Computed values

r2SCAN meta-GGA predicts that YBiO3 (R-3) (at 300 K) has a phononic part of the thermal conductivity for heat flow along the crystallographic a axis of 3.4 W/m-K, a κL,b of 3.4 W/m-K and a κL,c of 3.1 W/m-K.

r2SCAN meta-GGA gives NiAs-type aluminium phosphide (P63/mmc) (at 600 kelvin) (remark: metallic, and in good metals electrons carry most of the heat; by r2SCAN, their part is 21 W/(m K) at 300 K; the lattice part leaves out scattering by electrons, so may be too high) a phonon thermal conductivity (κph) of 3.9 W/m-K, a lattice thermal conductivity κ_pure of isotopically pure material of 3.9 W/m-K, a phonon thermal conductivity for a grain size of 100 nm of 3.5 W/m-K, a lattice contribution to the thermal diffusivity of 1.6 mm²/s, a ρc_v of 2.50 MJ/(m³ K) and a heat-capacity-weighted anharmonic linewidth-to-frequency ratio in percent of 7.2.